First-principles data

Y-doped wurtzite AlN with Y on 8.33% of cation sites, filling adjacent (0001) planes one after another, free of stress, Al44Y4N48 per cell, coherent 180° polarization switching through the hexagonal layered form by DFT-PBEsol (remark: not checked against measurements) → switching barrier 186.7 meV per formula unit, energy of the reversed state relative to the start, with the dopants left in place 0.0 meV per formula unit
Ca/Sn co-substituted wurtzite AlN with cation-site fractions of 16.7% Ca and 16.7% Sn, zero stress, single Al32Ca8Sn8N48 SQS, lowest-energy unconstrained switching path found, 48 f.u. reversed by DFT-r2SCAN (remark: not checked against measurements) → switching barrier 61.1 meV per formula unit